r2SCAN-D4//ωB97X-D3(BJ) gives gaseous BH2(NCO) (name: (isocyanato)borane) (remark: not checked against measurements) an ionisation energy (vertical) of 10.66 eV, an adiabatic ionisation energy of 10.28 eV, an adiabatic electron affinity of 0.46 eV and an anion vertical electron detachment energy (VEDE) of 0.54 eV. PBE0-D3(BJ)//ωB97X-D3(BJ) predicts that gaseous AlMe3(PMe3) (name: trimethyl(trimethylphosphine)aluminium) (remark: not checked against measurements) has an ionisation energy (vertical) of 8.43 eV and an adiabatic ionisation energy of 7.54 eV. CCSD(T)//ωB97X-D3(BJ) predicts that gaseous CF3COF (name: trifluoroacetyl fluoride) has an ionisation energy (vertical) of 13.10 eV, an adiabatic ionisation energy of 12.40 eV and an adiabatic electron affinity of 0.45 eV. B2GP-PLYP-D3(BJ)//ωB97X-D3(BJ) predicts that gaseous WO2(NEtMe)2 (name: bis(ethylmethylamido)dioxotungsten) (remark: not checked against measurements; spin-contaminated) has an ionisation energy (vertical) of 8.24 eV. ωB97M-V//ωB97X-D3(BJ) predicts that gaseous SiEt(NMe2)2 (name: bis(dimethylamido)(ethyl)silicon) (remark: not checked against measurements) has an ionisation energy (vertical) of 6.21 eV, an adiabatic ionisation energy of 4.98 eV, a vertical electron affinity (VEA) of 0.21 eV, an adiabatic electron affinity of 1.07 eV and an anion vertical electron detachment energy (VEDE) of 1.64 eV. CCSD(T)//ωB97X-D3(BJ) gives gaseous AlH3(NH3) (name: amminetrihydridoaluminium) (remark: not checked against measurements) an ionisation energy (vertical) of 10.14 eV and an adiabatic ionisation energy of 8.97 eV. r2SCAN-D4//ωB97X-D3(BJ) gives gaseous TiCl(OH) (name: chloro(hydroxo)titanium) (remark: not checked against measurements) an ionisation energy (vertical) of 7.64 eV, an adiabatic ionisation energy of 7.35 eV, a vertical electron affinity (VEA) of 0.64 eV, an adiabatic electron affinity of 0.69 eV and an anion vertical electron detachment energy (VEDE) of 0.71 eV. ωB97M-V//ωB97X-D3(BJ) gives gaseous Ir(CO)(CNMe) (name: carbonyl(methyl isocyanide)iridium) (remark: not checked against measurements) an ionisation energy (vertical) of 7.32 eV. PBE0-D3(BJ)//ωB97X-D3(BJ) gives gaseous Ru(OH) (name: hydroxoruthenium) (remark: not checked against measurements) an ionisation energy (vertical) of 7.73 eV and an adiabatic ionisation energy of 7.62 eV. r2SCAN-D4//ωB97X-D3(BJ) predicts that gaseous TiF2(OH) (name: difluoro(hydroxo)titanium) (remark: not checked against measurements) has an ionisation energy (vertical) of 8.66 eV, an adiabatic ionisation energy of 8.32 eV, a vertical electron affinity (VEA) of 0.39 eV, an adiabatic electron affinity of 0.58 eV and an anion vertical electron detachment energy (VEDE) of 0.95 eV. r2SCAN-D4//ωB97X-D3(BJ) predicts that gaseous Rh(Me-amd)(cod) (name: (1,5-cyclooctadiene)(N,N'-dimethylacetamidinato)rhodium) (remark: not checked against measurements) has an ionisation energy (vertical) of 6.64 eV and an adiabatic ionisation energy of 6.29 eV. CCSD(T)//ωB97X-D3(BJ) predicts that gaseous FeS2 (name: iron disulfide) (remark: not checked against measurements; a ground state's spin is unsure) has an ionisation energy (vertical) of 9.37 eV, an adiabatic ionisation potential (AIP) for forming the rearranged cation of 7.23 eV, a vertical electron affinity (VEA) of 3.24 eV and an adiabatic electron affinity of 3.82 eV. PBE0-D3(BJ)//ωB97X-D3(BJ) gives gaseous Ru(CO)(PMe3) (name: carbonyl(trimethylphosphine)ruthenium) (remark: not checked against measurements; a ground state's spin is unsure) an ionisation energy (vertical) of 5.96 eV, an adiabatic ionisation energy of 5.78 eV, a vertical electron affinity (VEA) of 0.34 eV and an adiabatic electron affinity of 0.53 eV. r2SCAN-D4//ωB97X-D3(BJ) predicts that gaseous Rh(CO)(NO) (name: carbonyl(nitrosyl)rhodium) (remark: not checked against measurements) has an ionisation energy (vertical) of 8.69 eV, a vertical electron affinity (VEA) of 0.84 eV and an anion vertical electron detachment energy (VEDE) of 1.58 eV. ωB97M-V//ωB97X-D3(BJ) gives gaseous P(NMe2)2 (name: bis(dimethylamido)phosphorus) (remark: not checked against measurements) an ionisation energy (vertical) of 6.04 eV, an adiabatic ionisation energy of 5.43 eV, an adiabatic electron affinity of 0.61 eV and an anion vertical electron detachment energy (VEDE) of 1.06 eV. r2SCAN-D4//ωB97X-D3(BJ) predicts that gaseous GaCl2(OSiMe3) (name: dichloro(trimethylsiloxo)gallium) (remark: not checked against measurements) has an ionisation energy (vertical) of 9.76 eV, an adiabatic ionisation energy of 9.05 eV, a vertical electron affinity (VEA) of 0.30 eV, an adiabatic electron affinity of 1.76 eV and an anion vertical electron detachment energy (VEDE) of 3.24 eV. r2SCAN-D4//ωB97X-D3(BJ) gives gaseous Li(dmae) (name: (2-dimethylaminoethoxo)lithium) (remark: not checked against measurements) an ionisation energy (vertical) of 7.48 eV and an adiabatic ionisation energy of 7.13 eV. CCSD(T)//ωB97X-D3(BJ) predicts that gaseous C2H3F (name: fluoroethylene) has an ionisation energy (vertical) of 10.68 eV and an adiabatic ionisation energy of 10.30 eV. B2GP-PLYP-D3(BJ)//ωB97X-D3(BJ) gives gaseous Ga(NH2) (name: amidogallium) an ionisation energy (vertical) of 9.06 eV. r2SCAN-D4//ωB97X-D3(BJ) predicts that gaseous GeCl3(NHMe) (name: trichloro(methylamino)germane) (remark: not checked against measurements) has an ionisation energy (vertical) of 9.55 eV, an adiabatic ionisation energy of 8.81 eV, an adiabatic electron affinity of 1.59 eV and an anion vertical electron detachment energy (VEDE) of 3.26 eV. ωB97M-V//ωB97X-D3(BJ) predicts that gaseous Ir(NH2) (name: amidoiridium) (remark: not checked against measurements; not a one-electron transition, so may not be a spectrum's first strong band) has an ionisation energy (vertical) of 8.03 eV. ωB97M-V//ωB97X-D3(BJ) predicts that gaseous W(NO) (name: nitrosyltungsten) (remark: not checked against measurements; a ground state's spin is unsure; spin-contaminated) has an ionisation energy (vertical) of 7.96 eV, an adiabatic ionisation energy of 7.88 eV, a vertical electron affinity (VEA) of 1.72 eV, an adiabatic electron affinity of 1.79 eV and an anion vertical electron detachment energy (VEDE) of 1.83 eV. PBE0-D3(BJ)//ωB97X-D3(BJ) predicts that gaseous NH (name: imidogen) (remark: not checked against measurements) has an ionisation energy (vertical) of 13.74 eV, a vertical electron affinity (VEA) of 0.23 eV, an adiabatic electron affinity of 0.23 eV and an anion vertical electron detachment energy (VEDE) of 0.23 eV. CCSD(T)//ωB97X-D3(BJ) predicts that gaseous POCl (name: chlorooxophosphorus) (remark: not checked against measurements) has an ionisation energy (vertical) of 11.27 eV, an adiabatic ionisation energy of 11.03 eV, a vertical electron affinity (VEA) of 0.96 eV, an adiabatic electron affinity of 1.31 eV and an anion vertical electron detachment energy (VEDE) of 1.57 eV.